Computed values

Y2FeNiGe4 [Amm2], (010) surface, 8.2 Å film by DFT-HSE06 (remark: doubtful: it includes the strain energy of another functional's geometry) => surface energy 1.4 J m⁻²
AlAuNiZr [#164] by DFT-HSE06 (remark: doubtful: it includes the strain energy of another functional's geometry) => E_form -0.6 eV atom⁻¹
AlNb2Ta [#123], Mo_Ta, site fraction 1/8 by DFT-PBEsol => N(E) within ~0.4 eV of EF 0.700 states/eV per atom
HfTi2Al2 [P4/mbm], (100) surface, 14.7 Å film by DFT-PBEsol => N(E) within ~0.2 eV of EF 1.136 states/eV per atom
Cs3ClBr2 (10-10) [#164], 8.7-Å-thick slab by DFT-PBEsol => EA 1.7 eV
Ga4Al3P4As3 [R3m], Zn substituting for Al (site 3 of 3), 1 in 9 by DFT-r2SCAN => calculated largest energy gap near the Fermi level 1.347 eV, calculated energy gap between occupied and unoccupied states 0.000 eV
alpha′-InAg3 [#221], Rh_Ag, site fraction 1/24 by TM (remark: doubtful: it includes the strain energy of another functional's geometry) => ΔE_sub -0.2 eV
Ga5NP4 [#44] by DFT-r2SCAN => lattice parameter a 3.726 angstrom, cell length b 18.71 angstrom, lattice parameter c 5.225 angstrom, ρ_calc 4.437 g cm⁻³, nearest-neighbor distance averaged over all atoms 2.204 angstrom, average distance between each Ga atom and its closest neighbour 2.148 angstrom
Ta2ZrN4 [#63], neutral V_N (next to 2 Ta and 2 Zr), supercell size: 42 atoms by DFT-PBEsol => N(E) within ~0.4 eV of EF 0.350 states/eV per atom
Al7AuLa2 [#99], Si_Al (site 2 of 5), site fraction 1/28 by HSEsol => N(E) within ~0.4 eV of EF 0.332 states/eV per atom
Sn2Al2Sr3 (100) [#71], 6.7-Å-thick slab by rev-vdW-DF2 => work function φ 3.2 eV
MgCu2Zn6 [C2/m] by MS-PBEl => N(E) within ~0.4 eV of EF 0.262 states/eV per atom
YbCd2 [P63/mmc], (10-10) surface, 5.1 Å film by DFT-PBEsol (remark: doubtful) => N(E) within ~0.2 eV of EF 1.471 states/eV per atom
Ta7Nb [I4/mmm] by DFT (LDA) => N(E) within ~0.4 eV of EF 1.370 states/eV per atom
Ru3Ca2O8 (110) [#12], 14.9-Å-thick slab by DFT-PBEsol => magnetic moment per atom 0.1 μB/atom
Zr2PtNi2 [P4/mbm], (100) surface, 6.9 Å film by DFT-r2SCAN => N(E) within ~0.2 eV of EF 0.711 states/eV per atom